Calculated properties

crystal	symmetry	system	method	remark	O–Ge bond-stretching force constant (closest Ge atom among the neighbours of O and of its original site) [eV/Å²]	spring constant for stretching between oxygen and the 2nd closest germanium atom adjacent to it or to its initial position [eV/Å²]	longitudinal spring constant between oxygen and its 3rd nearest germanium atom among the neighbors of its relaxed and initial positions [eV/Å²]	O–Ge bond-stretching force constant (4th to 5th closest Ge atoms among the neighbours of O and of its original site) [eV/Å²]	O–Ge bond-stretching force constant (6th closest Ge atom among the neighbours of O and of its original site) [eV/Å²]
diamond-cubic Ge	Fd-3m, #227	substitutional oxygen (O_Ge), q = -2, off-site relaxation to a geometry resembling O_i + neighboring vacancy	DFT-PBEsol	rough, as its electronic state depends on the k-points; the host's gap nearly or wholly closes in this functional; rough, as it relaxed to another structure than r2SCAN's; that move may be an artifact of one k-point; rough, as its distortion may be an artifact of one k-point	10.5	9.5	0.3	0.8	0.3